Simulation summary

WC predicts that PtNiGeSi (P21, no. 4) ((100)-plane biaxial strain: +1%) (remark: doubtful: it includes the strain energy of another functional's geometry) has an E_strain of 0.047 meV per atom.